Simulation summary

GFN1-xTB (tight binding) predicts that orthorhombic SnMo3S8 (Pmm2, No. 25) ((010)-plane biaxial strain: +1.2%) (remark: doubtful: it relaxed to a cell whose proportions differ from the given one's by over 8%) has an atomic volume of 18 Å³/atom.